Simulation summary

- monoclinic K$_{2}$ThS$_{3}$ in C2/m: r²SCAN+SOC hole-band spin splitting 0.00 meV, k-linear spin-splitting coefficient of the valence band 0.00 eV Å, spin-orbit-induced spin splitting in the conduction band 0.00 meV, coefficient α of the linear-in-k spin splitting in the conduction band 0.00 eV Å
- triclinic CsTiSn$_{2}$Cl$_{8}$ in P-1: r²SCAN+U+rVV10 first-neighbor distance r(Ti–Cl) 2.33 Å, first-neighbor distance r(Sn–Cl) 2.50 Å, first-neighbor distance r(Cs–Cl) 3.45 Å
- RbPuTe2 in P63/mmc: r²SCAN+rVV10 hole effective mass in the ab plane 0.28 m_0, m$_{h}$* (∥ c) 16 m_0
- monoclinic CsNiPaSe$_{3}$ in P2$_{1}$/m: r²SCAN+rVV10 density of states at the Fermi energy 0.32 per eV per atom
- Co2RuIr2 in P-3m1: DFT (r2SCAN) minimum Co–Co interatomic distance 2.42 Å, first-neighbor distance r(Co–Ir) 2.63 Å, minimum Ru–Ru interatomic distance 2.66 Å
- monoclinic SrLa$_{2}$PtO$_{6}$ in P2$_{1}$/c: hybrid DFT (HSE06) calculated smallest direct gap 3.94 eV, calculated band-gap energy (incl. SOC) 3.78 eV, calculated minimum direct band gap with spin-orbit coupling 3.84 eV
- orthorhombic Fe$_{4}$O$_{3}$F$_{5}$ in Imm2: r²SCAN+U effective density of states at the valence band edge at 300 K 1.1e+21 cm⁻³, energy offset ΔE to the next same-spin valence band 0.90 eV, depth of the opposite-spin valence-band top below the VBM 0.96 eV
- tetragonal LaAu$_{2}$Zn$_{4}$ in P4$_{2}$/mnm: DFT (r2SCAN) C$_{abs}$/V of a small sphere in water (400–700 nm) 15 μm²/μm³, C$_{abs}$/V of a small sphere in water (700–1350 nm) 4.2 μm²/μm³
- hexagonal Li$_{3}$Ca$_{2}$YbPb$_{3}$ in P-6m2: DFT (r2SCAN) Ca 3d PDOS at E$_{F}$ (states/eV/Ca atom) 0.20, Yb 5d PDOS at E$_{F}$ (states/eV/Yb atom) 0.23, Yb 4f PDOS at E$_{F}$ (states/eV/Yb atom) 3.23, Pb 6s PDOS at E$_{F}$ (states/eV/Pb atom) 0.007, Pb 6p PDOS at E$_{F}$ (states/eV/Pb atom) 0.41
- monoclinic TlCuScBr$_{6}$ in C2: r²SCAN+rVV10 E$_{form}$ -1.17 eV per atom
- orthorhombic Zr$_{2}$IrSi$_{2}$ in Immm: DFT (r2SCAN) unscreened intraband plasma energy 3.53 eV, smallest principal value of unscreened ħω_p 2.78 eV, energy of the lowest plasmon mode 19.08 eV, absorptance averaged over the solar spectrum in the opaque limit 46 %, visible light transmission (VLT) through a 10 nm film 26 %, width of the photon-energy range with hyperbolic dispersion 0.00 eV
- orthorhombic Mg$_{2}$RuIrP$_{2}$ in Ibam: DFT (r2SCAN) E$_{form}$ -0.60 eV per atom